Computed values

formula & system & functional & remark & d(C–H) [Å] & r(C-C) [Å] & d(C–S) [Å] & Δz above the uppermost heavy atom of the adsorbate-free surface [Å] \\
\hline
surface of dried amorphous SiO2, with exposed Si atoms under strain and 1.4 free OH per square nanometre & C atom (bonded to 2 H, C and S) of intact adsorbed EtSH, adsorbate coverage of 0.69 per nm² & r2SCAN+rVV10 & one small patch, and a learned potential made the glass; the surface is metastable, as it has a lower form; at best metastable, as a reacted form is lower & 1.09 & 1.51 & 1.82 & 0.6 \\